{"formula": "rhombohedral tin sesquiselenide", "sg": "R-3m", "case": "nanosheet, 3 layers", "xc": "r2SCAN+D3(BJ)", "mean distance to the nearest neighbour [Å]": 2.773, "height between the outermost atoms [Å]": 25.55, "mean spacing of the layers [Å]": 9.473}
{"formula": "monoclinic TaNi5(100) surface", "sg": "C2/m", "case": "11.4 Å film", "xc": "r2SCAN meta-GGA", "mean distance to the nearest neighbour [Å]": 2.473, "distance between the film's outermost nuclei [Å]": 10.03, "shortest distance between two atoms [Å]": 2.455}
{"formula": "monoclinic Tl4ZrTe4(110) surface", "sg": "C2/m", "case": "4.0 Å film", "xc": "HSE06 hybrid DFT", "mean distance to the nearest neighbour [Å]": 2.962, "distance between the film's outermost nuclei [Å]": 3.824, "shortest distance between two atoms [Å]": 2.818}
{"formula": "PdTl2", "sg": "I4/mcm", "case": "(101) surface, 8.7 Å film", "xc": "r2SCAN meta-GGA", "mean distance to the nearest neighbour [Å]": 2.803, "distance between the film's outermost nuclei [Å]": 7.662, "shortest distance between two atoms [Å]": 2.736}
{"formula": "TaIr2Ga", "sg": "I4/mmm", "case": "(100) surface, 6.0 Å film", "xc": "r2SCAN meta-GGA", "mean distance to the nearest neighbour [Å]": 2.675, "distance between the film's outermost nuclei [Å]": 4.467, "shortest distance between two atoms [Å]": 2.639}
{"formula": "tetragonal TaRh8(100) surface", "sg": "I4/mmm", "case": "8.1 Å film", "xc": "r2SCAN meta-GGA", "mean distance to the nearest neighbour [Å]": 2.609, "distance between the film's outermost nuclei [Å]": 6.637, "shortest distance between two atoms [Å]": 2.581}
{"formula": "Al2PAs", "sg": "I-42d", "case": "(110) surface, 3.9 Å film", "xc": "HSE06 hybrid DFT", "mean distance to the nearest neighbour [Å]": 2.320, "distance between the film's outermost nuclei [Å]": 2.524, "shortest distance between two atoms [Å]": 2.285}
{"formula": "tetragonal Ba2ScO4(001) surface", "sg": "I4/mmm", "case": "13.2 Å film", "xc": "r2SCAN meta-GGA", "mean distance to the nearest neighbour [Å]": 2.268, "distance between the film's outermost nuclei [Å]": 10.86, "shortest distance between two atoms [Å]": 2.081}
{"formula": "rhombohedral Ca2Mg4Zn(0001) surface", "sg": "R-3m", "case": "14.8 Å film", "xc": "r2SCAN meta-GGA", "mean distance to the nearest neighbour [Å]": 2.963, "distance between the film's outermost nuclei [Å]": 13.01, "shortest distance between two atoms [Å]": 2.768}
{"formula": "tetragonal ScPd5Ag2(100) surface", "sg": "I4/mmm", "case": "4.0 Å film", "xc": "r2SCAN meta-GGA", "mean distance to the nearest neighbour [Å]": 2.679, "distance between the film's outermost nuclei [Å]": 2.062, "shortest distance between two atoms [Å]": 2.592}
{"formula": "monoclinic Ga3NAsSb(010) surface", "sg": "Cm", "case": "7.6 Å film", "xc": "r2SCAN meta-GGA", "mean distance to the nearest neighbour [Å]": 2.121, "distance between the film's outermost nuclei [Å]": 6.811, "shortest distance between two atoms [Å]": 1.857}
{"formula": "hexagonal Co5Ni(10-10) surface", "sg": "P-62m", "case": "7.4 Å film", "xc": "r2SCAN meta-GGA", "mean distance to the nearest neighbour [Å]": 2.380, "distance between the film's outermost nuclei [Å]": 6.018, "shortest distance between two atoms [Å]": 2.375}